rSCAN run on Al2GaP2As in No. 156 finished: theoretical Eg^dir = 2.045 eV
HSE run on Li2Rb2OBr2 in No. 139 finished: theoretical Eg^dir = 3.366 eV